Calculated properties

r2SCAN run on MgZnGa2Al2O8 [Imm2, No. 44], neutral Mg_Ga, 28-atom host supercell finished: total spin moment per cell = 0.999 μB, max. atomic spin moment ms = 0.142 μB
PBEsol run on cotunnite HfO2 [Pnma, No. 62], Ag_Hf, 1 out of 8 finished: total spin moment per cell = 1 μB, max. atomic spin moment ms = 0.251 μB
PBEsol run on CoNi3Al4 [Cmmm], Zn substituting for Al, 4.17% Zn (remark: doubtful) finished: total spin moment per cell = 2.404 μB
PBEsol run on Pb3CdSeTe3 [Pmmm, No. 47], neutral Pb_Te (site 1 of 2), 32-atom host supercell (remark: doubtful: the moment doesn't fit the electron count, so bands are partly filled on this k-mesh) finished: total spin moment per cell = 0.745 μB, max. atomic spin moment ms = 0.121 μB
r2SCAN run on 2H-YCuO2 [P63/mmc, No. 194], Br_O, 1 out of 16 finished: total spin moment per cell = 1 μB, max. atomic spin moment ms = 0.173 μB
LDA run on K3AlO3 [C2/m], Pb substituting for Al, 1 in 4 finished: total spin moment per cell = 1 μB, max. atomic spin moment ms = 0.142 μB
r2SCAN+D3(BJ)-ATM run on LuSBr [Pmmn, No. 59], As_S, 1 out of 8 finished: total spin moment per cell = 1 μB, max. atomic spin moment ms = 0.489 μB
DD-RSH-CAM run on ScAuOSe [P21], neutral Se-on-Au antisite (2-fold site), 32-atom cell (remark: doubtful) finished: total spin moment per cell = 1 μB
mBJ run on ZrSiO4 [I41/amd], Cd substituting for Si, 1 in 6 finished: total spin moment per cell = 2 μB, max. atomic spin moment ms = 0.624 μB
r2SCAN run on Zn2SnSe4 [I-4, No. 82], vanadium dopant on a tin site, 1 out of 5 finished: total spin moment per cell = 1 μB, max. atomic spin moment ms = 1.124 μB
HLE16 run on MgBeSi2P4 [I-4], In substituting for Si (site 1 of 2), 1 in 10 finished: total spin moment per cell = 0.994 μB, max. atomic spin moment ms = 0.086 μB
PBEsol run on Sr2MnTe2F2 [P-4m2, No. 115], neutral Sr_Mn, 28-atom host supercell finished: total spin moment per cell = 5 μB, max. atomic spin moment ms = 4.079 μB
r2SCAN+rVV10 run on wolframite-type MgWO4 [P2/c], Au substituting for Mg, 1 in 4 finished: total spin moment per cell = 1 μB, max. atomic spin moment ms = 0.515 μB
r2SCAN+rVV10 run on SrCaHf2O6 [Imm2, No. 44], In_Hf, 1 out of 6 finished: total spin moment per cell = 1 μB, max. atomic spin moment ms = 0.143 μB
PBEsol run on EuMg2H6 [P4/mmm, No. 123], neutral Vac_H (14-fold site), 36-atom host supercell (remark: doubtful) finished: total spin moment per cell = 28.64 μB, max. atomic spin moment ms = 6.657 μB
PBEsol run on BaCoSO [P21/m, No. 11], Na_Ba, 1 out of 8 (remark: doubtful) finished: total spin moment per cell = 0.394 μB, max. atomic spin moment ms = 1.772 μB